{"compound": "La3Mg2N4", "space_group": "R-3m", "system": "gap: HSE06, wavelength: 193, period: 100, width: 30, height: 150", "method": "an index that was given by hand", "remark": "with an index that was given by hand", "wire-grid extinction ratio at 193 nm [dB]": 45.5, "wire-grid transmittance at 193 nm [%]": 27, "film's refractive index n at 193 nm": 2.24, "film's extinction coefficient k at 193 nm": 1.23}